Calculated properties

- MgAg₂F₄ (space group I4/mmm, No. 139), gap: HSE06, wavelength: 589, thickness: 500: an independent-particle absorption spectrum with spin-orbit coupling (PBE, with HSE06's shift) Abbe number with spin-orbit coupling 37.5
- Rb₂GeTeO₆ (space group R3, No. 146), gap: HSE06, wavelength: 589, thickness: 500: an independent-particle absorption spectrum with spin-orbit coupling (PBE, with HSE06's shift) Abbe number with spin-orbit coupling 42.2